First-principles data

Crystal	Space group	Case	Functional	Computed band gap [eV]	expt.
Cs₂GeF₂Cl₄	I4/mmm, No. 139	(1 0 0) surface plane, 7.0 Å film	DFT (LDA)	3.35	-
D019 Co₃Pt	-	(0001) surface plane, 4.1 Å film	HSEsol	0.00	-
NbWMo	C2/m	(110) surface, 7.8 Å film	HISS+SOC	0.00	-
VRh₈	I4/mmm, No. 139	-	hybrid DFT (HSE06)	0.00	-
MgZn2Se2Te	Imm2	(100) surface, 4.1 Å film	HISS	3.93	-
AlN	Fm3̄m, No. 225	-	QSGW	7.27	AlN (phase not stated): band gap 5.9 eV (298 K, listed as indirect)
HfPtGe	Pnma, No. 62	(0 0 1) surface plane, 15.3 Å film	hybrid DFT (HSE06)	0.00	-
BaCaPb4	Pnma	-	hybrid DFT (HSE06)	0.00	-
ZnSiO₃	Amm2, No. 38	-	hybrid DFT (HSE06)	4.84	-
Ca₂WO₅	C2, No. 5	-	DD-PBE0	5.88	-
Sr2Au	Pnnm	-	hybrid DFT (HSE06)	0.00	-
Ca₂Cu₃Al	P6₃/mmc, No. 194	-	HSEsol	0.00	-
VPtB	Cmcm, No. 63	(1 0 0) surface plane, 9.3 Å film	hybrid DFT (HSE06)	0.00	-
SrPd2Bi	Pmmn	-	hybrid DFT (HSE06)	0.00	-
Na₂CuF₄	P2₁/c, No. 14	(0 1 0) surface plane, 9.2 Å film	DFT (LDA)	0.65	-
ZrS₂Br₂	P1̄, No. 2	-	r²SCAN+D3(BJ)	1.64	-